Computed values

| compound | symmetry | functional | remark | formation energy from the elements [eV/atom] |
|---|---|---|---|---|
| SnHf2S5Se | Cm | r2SCAN+D3(BJ) | - | -1.38 |
| Cu3La2Si | P6_3/mmc | hybrid DFT (HSE06) | doubtful: it includes the strain energy of another functional's geometry | -0.33 |